Simulation summary

r2SCAN on r2SCAN+rVV10 geometries gives an O atom (bonded to H and C) of intact adsorbed HCOOH on clean α-Al2O3(0001) surface (θ = 0.73 nm⁻²) (remark: at best metastable, as a reacted form is lower; less sure, as electrons probably drifted into a level that the hole pulls down) a Bader charge on O in the core-hole state, including the charge of the hole of -0.70 e and a gain in QTAIM electron population of the adsorbate due to the core hole (exaggerates the charge transfer) of 0.30.
RPBE//rev-vdW-DF2 gives the reaction Si2H6* → 2 SiH3* on Si-terminated tetragonal MoSi2(112) precovered with 7.3 O per nm² (1.24 nm² of surface per periodic cell) (remark: the layer has a lower arrangement that the search missed; the surface itself rearranges; counts from the reactant's rearranged layer; may include a further rebuilding of the surface; any barrier to entering the layer is left out; DFT didn't follow the whole path) an ETS relative to the gas-phase reactant of 0.77 eV.
r²SCAN predicts that a Ga atom (neighbours O at 1.86, 1.90 and 1.90 Å; H at 1.54 Å; nearest metal Ga at 3.16 Å; 1.54 Å from the defect) at an O vacancy holding one H (charge -1; as H on metal; the missing O was bonded to 1 In and 2 Ga; nearest metals Ga at 1.5 Å, Zn at 1.6 Å, Zn at 2.3 Å, Ga at 2.5 Å and Ga at 3.0 Å) in a-InGaZnO4 (remark: not checked against measurements; a learned potential made the glass; metals trap two of the electrons, and in HSE06 such forms are almost never as stable as charge +1; without the cell's charged background, about 0.2 eV higher per unit of positive charge; with the core hole its sign may differ) has a Ga 1s BE shift (initial state only) vs. mean Ga BE of the defect-free film of 0.30 eV and an initial-state contribution to the Ga 1s binding energy shift, referenced to the same atom with no defect present of 0.07 eV.
transition-state theory on HSE06-D3(BJ)//r2SCAN+rVV10 gives the reaction O-H* + O-Si(SiCl3)Cl2* → (O)2Si(SiCl3)Cl* + HCl (later ligand exchange; following O-H* + Si2Cl6 → O-Si(SiCl3)Cl2* + HCl; the grafted Si is bonded to one O of the surface; SiCl3 = trichlorosilyl) on Si(100)-(2×1), with one OH and one H on each dimer, and every OH on the same side of the row (1.18 nm² cell) (remark: r2SCAN+rVV10 missed its lab check on barriers; may be largely strain) a base-10 logarithm of the barrier-crossing rate constant in s⁻¹ at 100 °C of -3.8, a base-10 logarithm of the barrier-crossing rate constant in s⁻¹ at 200 °C of -0.6, a base-10 logarithm of the barrier-crossing rate constant in s⁻¹ at 300 °C of 1.4 and a base-10 logarithm of the barrier-crossing rate constant in s⁻¹ at 400 °C of 2.9.
rev-vdW-DF2 gives SiClI2* → SiI2* + Cl* on the Si-terminated CoSi2(111) surface (remark: this method missed its lab check) a reaction barrier measured from the adsorbed reactant of 0.30 eV.
rev-vdW-DF2//r2SCAN+rVV10 gives BuSH adsorbed on fluorinated monoclinic HfO2(-111), with 18.3 F per nm² (molecular adsorption, coverage 0.76 nm⁻²) (remark: not checked against measurements; the surface is metastable, as it has a lower form; a bond of the surface opens) an adsorption energy E_ads (negative = exothermic) of -0.84 eV.
PBEsol ΔSCF on r2SCAN+rVV10 geometries predicts that a surface O atom (bonded to Ti, and to Mo of the adsorbate; 1.1 Å above the adsorbate-free surface's top heavy atom) beside the adsorbed product of the step MoO2Cl* → MoO2* + Cl* (earlier: MoO2Cl2 dissociates at its bond to Cl) on clean anatase TiO2(101) surface (θ = 0.86 nm⁻²) (remark: its lab check passed, but had no case like this; the product may have lower forms) has a binding energy Eb of the oxygen 1s level with respect to the vacuum level of the surface without adsorbates (calibrated to one measured line) of 535.95 eV and an O 1s BE shift from the substrate signal of 0.28 eV.
r2SCAN-D4//ωB97X-D3(BJ) predicts that the pre-reactive complex for MoCl5 + SiF(OH)(OSiH3)2 → Mo(OSiF(OSiH3)2)Cl4 + HCl (gas phase) (doublet; second reactant: a molecular model of a silanol beside a fluoride; surface modeled: silica) (remark: not checked against measurements) has a ΔH_298 with respect to the isolated reactants of -61.3 kJ/mol.
transition-state theory on rev-vdW-DF2//r2SCAN+rVV10 predicts that the reaction [C4H6O2]H* + RuO4 → [C4H6O2]ORuO2(OH)* at a full inhibitor layer of butanoic acid (bound by nPrCOOH + NH2* → C4H7O2* + NH3; 4.3 per nm²) on amorphous Si3N4 with 4.3×10¹⁴ cm⁻² NH2 and 4.3×10¹⁴ cm⁻² NH (in-plane cell area 1.16 nm², pressure of the gas 10 Pa) (remark: not checked against measurements; its edge-sharing tetrahedra may be unusually reactive; one patch of a glass that a learned potential made; the slab has a lower form; with estimated vibrations) has an Arrhenius activation energy Ea with the adsorbed state as initial state, T = 250 °C of 1.00 eV, a log10(k/s⁻¹) from the adsorbed state at 250 °C of 2.8, a log10 of the backward rate constant (s⁻¹) at 250 °C of -2.9 and a log10 of the reaction probability at 250 °C of -9.4.
harmonic transition-state theory on optB88-vdW//rev-vdW-DF2 gives the reaction hfac* + O* → CF3C(O)CC(CF3)O* + OH* on Cu(111) (hfac: hexafluoroacetylacetonate) (remark: the same calculation in rev-vdW-DF2 missed its lab check on barriers) a log10 k_fwd (s⁻¹ per site, unit coverages) at 200 °C of 5.6, a log10 k_fwd (s⁻¹ per site, unit coverages) at 300 °C of 6.7, a log10 k_fwd (s⁻¹ per site, unit coverages) at 400 °C of 7.6 and a log₁₀(k_−1/s⁻¹), reverse step, per site with θ = 1 for each reacting adsorbate, T = 300 °C of 5.9.
PBEsol ΔSCF on r2SCAN+rVV10 geometries gives a C atom (in a molecule with no bond to the surface; bonded to 3 H and C; one of 3 alike) of intact adsorbed (3-aminopropyl)triethoxysilane on α-cristobalite SiO2(101) with 4.9 single silanols per nm² (coverage 0.61 per nm²) (remark: its lab check passed, but had no case like this) a binding energy Eb of the carbon 1s level with respect to the vacuum level of the surface without adsorbates (calibrated to one measured line) of 290.17 eV.
rev-vdW-DF2 predicts that H_ad–Co_W complex, free-standing 2H-phase WS2 single layer (remark: not checked against measurements) has a binding energy Eb for neutral pair from neutral constituents (energy cost of separating the pair) of 2.34 eV.
RPBE//rev-vdW-DF2 gives the reaction Ru(Me-amd)2(CO)2* → Ru(Me-amd)2(CO)* + CO* on Ru(0001) precovered with 12.6 Si per nm² (1.59 nm² cell, Me-amd: N,N'-dimethylacetamidinate) (remark: the layer has a lower arrangement that the search missed; the surface itself rearranges; the layer rearranges into a lower form than its reference; the search may have missed a lower arrangement of the layer; DFT didn't follow the whole path; it binds differently on the clean surface) a coverage-induced shift of the transition-state energy from its clean-surface value, both relative to the gas phase of 1.79 eV.
RPBE//rev-vdW-DF2 predicts that a molecularly adsorbed ethylbenzene layer on molybdenum (110) (1.12 nm² cell, PhEt: ethylbenzene) (remark: not checked against measurements) has a coverage-averaged adsorption energy at 0.9/nm², per adsorbate, negative when stable of -0.81 eV, a coverage-averaged adsorption energy at 1.8/nm², per adsorbate, negative when stable of -0.63 eV and a coverage-averaged adsorption energy at 2.7/nm², per adsorbate, negative when stable of 0.15 eV.
r²SCAN predicts that polar orthorhombic (Pca21) Hf0.5Zr0.5O2 with Sc on 12.5% of the cation sites and compensating vacancies on 3.12% of the O sites ((111) film at +2% biaxial strain, one quasi-random Hf14Zr14Sc4O62 cell) (remark: not checked against measurements; the polar phase is strongly distorted) has a mean static dielectric constant at fixed strain of 31.7, an ε⊥ (static, normal to the film plane, fixed strain) of 28.1, a tr(ε∞)/3 of 4.76, a long-axis (a) static dielectric constant, strain-clamped of 21.2, a static dielectric constant along b at fixed strain of 30.5 and a static dielectric constant along the polar c axis at fixed strain of 43.3.
r²SCAN predicts that the 13 O atoms (those within 4 Å of the defect) at an O vacancy holding one H (charge +1; as H on metal; the missing O was bonded to 1 In, 1 Ga and 1 Zn; nearest metals Zn at 1.7 Å, In at 2.1 Å, Ga at 2.5 Å, Ga at 3.0 Å and Zn at 3.6 Å) in amorphous 2:1:1 indium-gallium-zinc oxide (remark: not checked against measurements; a learned potential made the glass; includes a lasting rearrangement of the glass; without the cell's charged background, about 0.2 eV higher per unit of positive charge) has an average O 1s XPS binding-energy shift (initial-state approximation, referenced to the same atoms without the defect) of 0.21 eV.